| Formula | Space group | System | Method | Phonon-limited temperature coefficient of resistivity α (300 K) [% per K] |
|---|---|---|---|---|
| cubic ReTcO6 | Fm-3m | spin-orbit: if heavy | Ziman's formula (on r2SCAN's electron-phonon coupling, with PBEsol's spin-orbit correction) | 0.530 |
| orthorhombic PdPt2Be6 | C222 | spin-orbit: if heavy | Ziman's formula (on r2SCAN's electron-phonon coupling, with PBEsol's spin-orbit correction) | 0.437 |